Calculated properties

1. Co(iPr-dad)2/SiCl4/H2 thermal ALD process for CoSi2 on CoSi2(110) with mixed Co/Si termination, doses: 10 Pa for 2 s then 100 Pa for 10 s then 100 Pa for 10 s, with 5 s purges, iPr-dad: 1,4-diisopropyl-1,4-diazabutadiene: a mean-field microkinetic model on RPBE//rev-vdW-DF2 (worse than guessing on published processes) (remark: this model missed its lab check; the model has no sink for the precursor's carbon, so any that stays limits growth; some by-products' volatility is assumed; no growth of CoSi2; that may be false, as this functional puts deposition too far uphill) net growth per cycle (GPC) of Co at 100 °C 0.00 atoms/nm², net growth per cycle (GPC) of Si at 100 °C 0.00 atoms/nm², net growth per cycle (GPC) of Co at 200 °C 0.00 atoms/nm², net growth per cycle (GPC) of Si at 200 °C 0.00 atoms/nm², net growth per cycle (GPC) of Co at 300 °C 0.00 atoms/nm², net growth per cycle (GPC) of Si at 300 °C 0.00 atoms/nm²
2. thermal-mode ALD Co on Co(0001) (precursor: CoH(PF3)4, co-reactant: CH3CH2OH), doses: 10 Pa for 2 s then 100 Pa for 10 s, with 5 s purges: a mean-field microkinetic model on rev-vdW-DF2 (worse than guessing on published processes) (remark: this model missed its lab check; may miss an oxide, with no Hubbard U; saturation is unsure, as dense layers rebuild the surface; no growth of Co, with solid C favoured; that may be false, as this functional puts deposition too far uphill; the precursor alone deposits more if its residues can form a compound) net growth per cycle (GPC) of Co at 400 °C 0.0051 atoms/nm²